Simulation summary

C₂H₅ overlayer on RuAl(110) with both Al and Ru exposed, 1.01 nm² surface supercell by optB88-vdW//rev-vdW-DF2 (remark: not checked against measurements) → integral formation energy per adsorbate at 7.9 nm⁻², CH₄(g)/H₂(g) references 1.41 eV, integral formation energy per adsorbate at 8.9 nm⁻², CH₄(g)/H₂(g) references 1.65 eV